When a surface F atom (bonded to 2 Hf; 0.4 Å below the adsorbate-free surface's top heavy atom; one of 2 alike) beside intact adsorbed SiMe3Cl on fluorinated monoclinic HfO2(-111) surface (18.3 F/nm²) (adsorbate coverage of 0.76 per nm²) is calculated with HSE06 ΔSCF on r2SCAN+rVV10 geometries (remark: its lab check passed, but had no case like this; the surface is metastable, as it has a lower form; a bond of the surface opens), the binding energy Eb of the fluorine 1s level with respect to the vacuum level of the surface without adsorbates (calibrated to one measured line) is 692.17 eV.
When an F atom (bonded to Si, and to Ru of the surface) of intact adsorbed SiMe3F on Ru(0001) (clean surface) (adsorbate coverage of 0.99 per nm²) is calculated with r2SCAN ΔSCF on r2SCAN+rVV10 geometries (remark: its lab check passed, but had no case like this; at best metastable, as a reacted form is lower), the F 1s XPS peak position on a Fermi-referenced binding-energy scale calibrated with one measured line is 686.01 eV.
When an F atom (bonded to 3 Rh of the surface; one of 2 alike) of reacted F2 (split into 2 × F (on Rh)) on bare Rh(111) (coverage 1.01 per nm²) is calculated with RPBE ΔSCF on r2SCAN+rVV10 geometries (remark: its lab check passed, but had no case like this; other products may be lower), the F 1s XPS peak position on a Fermi-referenced binding-energy scale calibrated with one measured line is 682.74 eV.
When an F atom (bonded to Al; accepting 2 H bonds from O) of intact adsorbed AlMe2F on hydroxylated alpha-phase Al2O3 (0001) with 15.3 × 10¹⁴ bridging OH groups per cm² (adsorbate coverage of 0.73 per nm²) is calculated with HSE06 ΔSCF on r2SCAN+rVV10 geometries (remark: its lab check passed, but had no case like this), the binding energy Eb of the fluorine 1s level with respect to the vacuum level of the surface without adsorbates (calibrated to one measured line) is 689.24 eV.